Computed values

At the PBE+D3(BJ) level, Mo1 S3 Ta1 Te1 [P3m1] shows a N(E) within ~0.2 eV of EF of 0.521 states/eV per atom, an orientationally averaged unscreened plasma frequency of 2.180 eV, an in-plane Drude plasma frequency of 2.668 eV, a free-carrier plasma energy in the c direction of 0.139 eV, a (ρλ)_avg over directions of 33.31 10⁻¹⁶ Ω m² and a bulk resistivity × MFP, basal plane of 22.24 10⁻¹⁶ Ω m².

According to r²SCAN+D3(BJ), Hf1 Se3 Te1 Zr1 [P3m1] has a N(E) within ~0.2 eV of EF of 0.133 states/eV per atom.

At the DFT-PBE level, Ni1 O1 Sr1 Te1 [Cmcm] shows a N(E) within ~0.2 eV of EF of 0.340 states/eV per atom.

According to DFT-PBEsol, orthorhombic NiGe [Pnma] has a N(E) within ~0.2 eV of EF of 0.299 states/eV per atom.

According to RPBE, Ta2NbW2C5 [R-3m] (at 7.5 GPa) has a N(E) within ~0.2 eV of EF of 0.315 states/eV per atom.

At the AM05 level, Ni3 Si2 [P-6m2] shows a N(E) within ~0.2 eV of EF of 0.424 states/eV per atom.

According to DFT-PBEsol, Si2 Ta1 Zr1 [Pmm2] (in the unit cell of TiTaSi2) has a N(E) within ~0.2 eV of EF of 0.495 states/eV per atom and a mean Fermi speed of 5.775 10⁵ m/s.

According to optB88-vdW, CsCl-type ZrZn has a N(E) within ~0.2 eV of EF of 0.315 states/eV per atom and a mean Fermi speed of 3.257 10⁵ m/s.

At the WC level, TaVN2 [P-6m2] (-1.2% biaxial strain in the (10-10) plane) (remark: doubtful) shows a N(E) within ~0.2 eV of EF of 0.100 states/eV per atom.

At the LDA+U level, O1 Pb1 S1 [P4/nmm] (in the unit cell of MoOS) shows a N(E) within ~0.2 eV of EF of 0.586 states/eV per atom.

According to DFT-PBEsol, C1 Co3 Zn1 [Pm-3m] has a N(E) within ~0.2 eV of EF of 0.822 states/eV per atom, a spin polarisation of the electronic states near the Fermi level of -54.38 % and a largest atomic spin magnetic moment of 0.363 μB.

At the DFT-PBEsol level, Fe1 In2 Mn1 O6 [P-6m2] (+3% biaxial strain parallel to (0001), zero out-of-plane strain) (remark: doubtful) shows a N(E) within ~0.2 eV of EF of 0.141 states/eV per atom, a spin polarisation of the electronic states near the Fermi level of -10.67 % and an energy difference ΔE with respect to the unstrained lattice of 24.45 meV/atom.

At the DFT-PBEsol level, Cr6FeNi [Pm-3] shows a N(E) within ~0.2 eV of EF of 1.408 states/eV per atom, a spin polarisation of the electronic states near the Fermi level of 12.75 % and a largest atomic spin magnetic moment of 1.103 μB.

According to DFT-PBEsol, Au1 In1 Se1 Te1 [R3m] has a N(E) within ~0.2 eV of EF of 0.540 states/eV per atom and a mean Fermi speed of 7.102 10⁵ m/s.

According to r²SCAN+rVV10, Ag3 Sb1 [Pmm2] (uniaxial strain ε = -1% along [001]) has a N(E) within ~0.2 eV of EF of 0.271 states/eV per atom, a mean Fermi speed of 9.649 10⁵ m/s, an energy difference ΔE with respect to the unstrained lattice of 0.292 meV/atom and a uniaxial stress (tension positive) of -0.442 GPa.

At the DFT-PBEsol level, Bi2 Pt2 Sr1 Zr1 [R3m] shows a N(E) within ~0.2 eV of EF of 0.145 states/eV per atom.